- PdTeSe4 [C2/m]: r2SCAN+rVV10 bulk modulus 24 GPa
- Tl3VF6 [R-3m]: r2SCAN+U bulk modulus 28 GPa
- Ca2YMg6 [No. 191]: r²SCAN bulk modulus 32 GPa
- CrV2O5 [No. 9]: r2SCAN+U bulk modulus 214 GPa
- Sc3GaN [Pm-3m]: r²SCAN bulk modulus 119 GPa
- Y3Mg3PdCuGa [No. 174]: r²SCAN bulk modulus 67 GPa
- Ho3Ag3Ga8 [No. 71]: r²SCAN bulk modulus 91 GPa
- Ca5MgNi4 [C2/m]: r²SCAN bulk modulus 32 GPa
- V6MnFe5 [No. 71]: r²SCAN bulk modulus 112 GPa
- Sc8Ge3PSe4 [No. 166]: r²SCAN bulk modulus 84 GPa
- AgSn2Te3 [No. 71]: r2SCAN+rVV10 bulk modulus 54 GPa
- LaScMoO6 [No. 149]: r²SCAN bulk modulus 137 GPa
- LaMgFeSnO6 [Pc]: r2SCAN+U bulk modulus 173 GPa
- TaNiRhZn [I-4m2]: r²SCAN bulk modulus 223 GPa
- AgSeF5 [No. 9]: r²SCAN bulk modulus 17 GPa
- MnSc2VO6 [No. 1]: r2SCAN+U bulk modulus 172 GPa
- Sr2CaPt [Pnma]: r²SCAN bulk modulus 26 GPa
- Ca2Ni6SiC [No. 166]: r²SCAN bulk modulus 138 GPa
- Gd3TaO7 [Pnma]: r²SCAN bulk modulus 136 GPa
- MgZr2N [R-3m]: r²SCAN bulk modulus 98 GPa
- RuRh3Ga4 [P4/mmm]: r²SCAN bulk modulus 216 GPa
- Ba2In2Al [No. 12]: r²SCAN bulk modulus 29 GPa
- Y2RuAgC [No. 123]: r²SCAN bulk modulus 117 GPa
- Hf2Co2In [No. 71]: r²SCAN bulk modulus 141 GPa